DFT results

Cd$_5$Hg$_3$Te$_8$ (space group Pm), Pm ordered phase, 54% dissimilar pairs
functional: DFT (r2SCAN)
energy relative to the Pm order with 33% unlike pairs: 1.062 meV/atom

Sc5Al3N8 (space group P2/m), Pm order with 54% unlike pairs
functional: TPSS
remark: doubtful: it includes the strain energy of another functional's geometry
energy relative to the Pm order with 33% unlike pairs: 56.69 meV/atom